First-principles data

Task: estimate the PBEsol result for AlPbS2F (space group P4/mmm, #123) ([001], [100] shear strain component = +4.5%) (remark: doubtful).
Answer: softest optical mode frequency at q = 0 (negative if unstable) -46.71 1/cm

Task: estimate the PBEsol result for Cd2SSe (space group P-4m2) (on the lattice of Hg2SSe).
Answer: softest optical mode frequency at q = 0 (negative if unstable) 50.31 1/cm

Q: What does PBEsol give for WMo3N4 (space group P63mc)?
A: The softest optical mode frequency at q = 0 (negative if unstable) is 16.66 1/cm.

Q: What does PBEsol give for hcp La (space group P6_3/mmc, #194)?
A: The softest optical mode frequency at q = 0 (negative if unstable) is 30.38 1/cm.

Q: What does SevenNet-0 (machine-learned potential) give for Cd2Mg5O7 (space group C2/m, #12)?
A: The softest optical mode frequency at q = 0 (negative if unstable) is 108.7 1/cm.

Task: estimate the PBEsol result for CrRu2Si (space group Fm-3m) (remark: not the ground state).
Answer: softest optical mode frequency at q = 0 (negative if unstable) 251.8 1/cm

Q: What does PET-OMat-S (machine-learned potential) give for LuTaO4 (space group P-4m2) (at 6 GPa)?
A: The softest optical mode frequency at q = 0 (negative if unstable) is -127.8 1/cm.

Q: What does PBE give for Ba2HfO4 (space group I4/mmm) (at 8 GPa)?
A: The softest optical mode frequency at q = 0 (negative if unstable) is 98.51 1/cm and the direction-averaged optical dielectric constant is 4.418.

Task: estimate the LDA result for Cd3S2Te (space group P3m1) (-2% biaxial strain in the (0001) plane).
Answer: softest optical mode frequency at q = 0 (negative if unstable) 28.05 1/cm

Task: estimate the RPBE result for half-Heusler SnAuSc.
Answer: softest optical mode frequency at q = 0 (negative if unstable) 140.9 1/cm

Q: What does PET-OMAD-S+D3(BJ) (machine-learned potential) give for As2SeTe2 (space group R-3m, #166)?
A: The softest optical mode frequency at q = 0 (negative if unstable) is 60.81 1/cm.

Task: estimate the PET-MAD-S 1.6 (machine-learned potential) result for AlCuSSe (space group Pmm2, #25).
Answer: softest optical mode frequency at q = 0 (negative if unstable) 84.39 1/cm